{"formula": "missing Si atom near the interface of SiO2 on the polar faces of 4H-SiC", "case": "0.7 Å into the 4H-SiC from interface 1, the Si face, (0001), of 4H-SiC against SiO2, at a site bonded to 3 C + 1 O", "xc": "TASK", "remark": "one site in one model; one charge is only metastable; not converged with the cell's size; the same calculation in HSE06 missed its lab check", "transition level above valence band of 4H-SiC (-3/-4) [eV]": 3.09}
{"formula": "a-Ga-Zn-O (cation ratio Ga:Zn = 1:5)", "case": "O atom (bonded to 2 Ga and 1 Zn; 3.62 Å from the defect) at an O vacancy (charge +2; the missing O was bonded to 1 Ga and 3 Zn; nearest metals Zn at 2.1 Å, Zn at 2.2 Å, Zn at 2.3 Å, Ga at 2.4 Å and Zn at 3.5 Å)", "xc": "HSE06 on r2SCAN geometries", "remark": "such values missed their lab check; a learned potential made the glass; includes a lasting rearrangement of the glass", "quadrupole coupling C_Q of ¹⁷O [MHz]": 4.10}